DFT results

| Formula | Theory | Remark | Thermodynamic energy threshold E_thr at 0 K [eV] |
|---|---|---|---|
| the gas-phase dissociative electron attachment e⁻ + SePhCl → SeCl⁻ + Ph | ωB97M-V//ωB97X-D3(BJ) | not checked against measurements | 0.70 |